crystal	symmetry	theory	reflectance (λ = 450 nm) [%]	reflectance (λ = 550 nm) [%]	reflectance (λ = 633 nm) [%]	reflectance (λ = 650 nm) [%]
VPd₅P	#123	r2SCAN	58	62	59	59